DFT results

| compound | space group | system | method | remark | ionization potential [eV] |
|---|---|---|---|---|---|
| Sc$_{6}$TaO$_{12}$ | R$\bar{3}$ | (11$\bar{2}$0) slab, 9.2 Å thick film | GAM | - | 5.19 |
| CdZnS$_{2}$ | Pmc2$_{1}$ | (1 1 0) slab, 10.2 Å thick film | hybrid DFT (HSE06) | - | 6.56 |
| Ca$_{2}$Pb | Pnma | (1 0 0) slab, 11.0 Å thick film | DFT (PBEsol) | - | 2.84 |
| SrSbS2I | P21/m | (110) surface, 8.4 Å film | SOGGA | - | 5.95 |
| K$_{5}$AuI$_{4}$ | I4/mmm | (1 1 0) slab, 13.9 Å thick film | DFT (r2SCAN) | - | 5.47 |
| Pb$_{3}$Sn$_{2}$Se$_{2}$Te$_{3}$ | R3m | (11$\bar{2}$0) slab, 4.4 Å thick film | HSEsol | - | 5.07 |
| KNaGdTaO$_{5}$ | P4/nmm | (1 0 0) slab, 5.6 Å thick film | HISS | - | 6.59 |
| In$_{4}$AlP$_{4}$Sb | Imm2 | (0 1 0) slab, 8.4 Å thick film | N12 | - | 4.42 |
| CrGaSe3 | P21/m | sheet, 2 layers | hybrid DFT (HSE06) | - | 5.95 |
| RbGeF$_{2}$Cl | P2$_{1}$/m | (0 1 0) slab, 12.0 Å thick film | vdW-DF-C09 | - | 5.80 |
| SrV$_{2}$O$_{6}$ | C2/m | (0 1 0) slab, 3.6 Å thick film | HISS+SOC | - | 8.61 |
| PdSnS | Pca2$_{1}$ | (0 1 0) slab, 12.2 Å thick film | DFT (r2SCAN) | doubtful: this method may have relaxed the cell to another structure than the given one | 4.77 |
| MgSnSi$_{2}$O$_{6}$ | C2/c | (0 0 1) slab, 10.3 Å thick film | DFT (r2SCAN) | - | 5.97 |
| α-ZrNCl | Pmmn | 2D form, 1-layer slab | rVV10 | - | 6.62 |
| CsAlTe$_{2}$ | C2/c | (1 0 0) slab, 11.1 Å thick film | BLYP | - | 3.95 |
| HgAsP | R3m | (11-20) surface, 8.7 Å film | v2-sregTM | - | 4.68 |
| In$_{3}$Al$_{2}$P$_{4}$As | C2 | (1 0 0) slab, 13.6 Å thick film | hybrid DFT (HSE06) | - | 4.84 |
| TeO3 | C2/m | sheet, 2 layers | TASK | - | 9.72 |
| Al$_{2}$B$_{2}$P$_{3}$Sb | R3m | (11$\bar{2}$0) slab, 3.7 Å thick film | hybrid DFT (HSE06) | - | 5.38 |
| CsAgS$_{3}$ | C2/c | (0 0 1) slab, 10.3 Å thick film | DFT (PBEsol) | - | 4.62 |
| HfSe | I4$_{1}$md | (1 0 0) slab, 10.6 Å thick film | DFT (r2SCAN) | - | 4.17 |
| Zn$_{2}$Ge$_{3}$O$_{8}$ | - | (100)-oriented slab, around 10 Å in thickness, indices relative to the ordered structure's axes, outermost Zn exchanged for Cu | DFT (r2SCAN) | - | 6.62 |
| RhSbO$_{4}$ | I4$_{1}$md | (1 0 0) slab, 9.8 Å thick film | hybrid DFT (HSE06) | - | 6.93 |
| BaS$_{3}$ | Aea2 | (0 1 0) slab, 8.6 Å thick film | HISS+SOC | - | 5.79 |
| ThNI | - | Br$_{I}$ in a sheet, Br doping level: 25% | TASK | - | 6.22 |
| CuGeO$_{3}$ | - | Vac$_{O}$ (q = 0) (site 2 of 3) in a sheet, 30-atom supercell | hybrid DFT (HSE06) | not the ground state; doubtful | 7.10 |
| WMoS$_{3}$Se | P2/m | 2D form, 2-layer slab | LAK | - | 5.82 |
| Pt$_{3}$S$_{2}$TeSe$_{3}$ | - | 2D form | hybrid DFT (HSE06) | doubtful | 5.98 |
| Ca$_{3}$PbH$_{2}$ | Cmcm | (1 1 0) slab, 13.9 Å thick film | BEEF-vdW | - | 3.12 |
| MgZn4Se5 | I-4 | (100) surface, 13.5 Å film | DFT (r2SCAN) | - | 5.99 |
| Ga$_{2}$NP | - | (110)-oriented slab, around 9 Å in thickness, indices relative to the ordered structure's axes, outermost P exchanged for As | DFT (PBEsol) | - | 5.33 |
| In$_{3}$Al$_{2}$N$_{4}$As | R3m | (11$\bar{2}$0) slab, 7.0 Å thick film | r²SCAN+SOC | - | 5.02 |